Calculations on Al2Pd3Ca (space group P6/mmm) with r²SCAN yield an intraband plasma frequency of 5.23 eV, an rms Fermi velocity ⟨v_F²⟩^(1/2) of 9.21 ×10⁵ m/s, a ρ·λ of 18.2 ×10⁻¹⁶ Ω m², a minimum plasma frequency of 2.56 eV, a highest plasma frequency ω_p in any direction of 8.30 eV and a product of resistivity and electron mean free path along the most favourable axis of 7.88 ×10⁻¹⁶ Ω m².